Task: estimate the LDA+SOC result for the (110) surface of W [Im-3m] (4.5 Å film).
Answer: DOS within ~0.2 eV of E_F 0.960 states/eV per atom

Q: What does r2SCAN+rVV10 give for Hf2TiVO8 [P2/m]?
A: The highest spin magnetic moment among all atomic sites is 1.026 Bohr magnetons.

Q: What does PBE+D3(BJ) give for In2PN [P-4m2] (remark: doubtful: it includes the strain energy of another functional's geometry)?
A: The energy of mixing ΔE_mix (reference states: InP and InN, both in space group F-43m) is 140.1 meV per atom.

Task: estimate the LDA result for Mn_{Cr} (next to 1 N) in Nb2Cr2CN [P4mm] (1 of 8 replaced) (remark: doubtful).
Answer: cell length a 3.019 Å, c lattice constant 7.160 Å, average distance from the dopant site to its nearest neighbor 1.925 Å and lattice volume change on a per-atom basis -0.286 %

Q: What does PBEsol give for neutral V_{Ti} in Ti2MoAl [Fm-3m] (32-atom cell, chemical potentials of the pure elements)?
A: The formation enthalpy is 3.09 eV.

Q: What does r2SCAN+rVV10 give for a 2D sheet of Ga2SeS [R3m] (1 ML) (remark: doubtful)?
A: The EA is 3.56 eV.

Task: estimate the HSE06 result for pyrite-type zinc diselenide(110) surface (6.7 Å slab).
Answer: EA 4.00 eV

Q: What does GW (G0W0@PBE) give for Cs2AlGaS4 [C2]?
A: The calculated E_g is 5.02 eV.

Task: estimate the PET-OMat-S (machine-learned potential) result for NiIrSi2 [Pmn21] (remark: without LO-TO splitting).
Answer: maximum zone-center phonon frequency (no LO-TO splitting) 456 cm⁻¹

Q: What does PBEsol give for ditungsten carbide(001) surface [Pbcn] (5.2 Å slab)?
A: The workfunction is 4.14 eV.
Experimentally, W2C (phase not stated) has a work function of 3.8 eV.

Q: What does PBE give for the (11-20) surface of HfSiC2 [R3m] (6.6 Å film)?
A: The EA is 2.92 eV.

Q: What does PBEsol give for neutral Ag_{Mg} in MgAg [R-3m] (supercell of 32 atoms)?
A: The mean outward displacement of first-shell atoms from the defect site is -0.030 Å and the maximum host-atom displacement Δr_max is 0.074 Å.

Task: estimate the HSE03 result for hafnium silicate [Cmmm].
Answer: calculated E_g 3.12 eV
Experimentally, HfSiO4 (amorphous) has a band gap of 6.0 eV.

Task: estimate the r2SCAN result for the (100) surface of YTaO4 [P21] (5.1 Å film).
Answer: EA 3.49 eV

Q: What does AM05 give for the (110) surface of Fe2CoNi [P4/mmm] (4.1 Å film) (remark: doubtful: it includes the strain energy of another functional's geometry)?
A: The E_surf is 2.60 J/m^2.

Task: estimate the PBEsol result for HfTiZr2O8 [P-1].
Answer: mean atomic volume 12.0 Å^3/atom

Task: estimate the vdW-DF2 result for hexagonal lanthanum oxide(0001) surface [P-3m1] (18.6 Å slab).
Answer: E_surf 0.83 J/m^2

Q: What does PBEsol give for a neutral Pb-on-Au antisite in Au2Pb [I41/amd] (under -0.8% of biaxial strain in the (001) plane, 24-atom cell, Pb-rich)?
A: The formation enthalpy is 0.08 eV.

Q: What does PET-OMat-S+D3(BJ) (machine-learned potential) give for Hf3Se5S [P31m]?
A: The E_f is -1.40 eV atom⁻¹.

Task: estimate the PET-OMat-S+D3(BJ) (machine-learned potential) result for a 2D sheet of HfZrS4 [P2/m] (number of layers: 2).
Answer: cleaving energy 0.43 J/m^2

Q: What does SevenNet-l3i5 (machine-learned potential) give for Mg2LiNi3In2 [P-4m2]?
A: The S-wave velocity of the polycrystalline material is 1.930 km s⁻¹ and the Debye temperature Θ_D from the average sound velocity is 261.2 K.

Task: estimate the HSE06 result for Cs6AuCuO2 [P-6m2].
Answer: calculated largest gap near E_F 2.324 eV and calculated gap between the highest occupied and lowest unoccupied levels 2.324 eV

Q: What does HSE03 give for titanium orthosilicate(010) surface [Cmmm] (6.3 Å slab)?
A: The calculated smallest direct gap is 2.696 eV.

Q: What does PBEsol give for WMo(010) surface [Cmmm] (4.4 Å slab)?
A: The workfunction is 4.60 eV.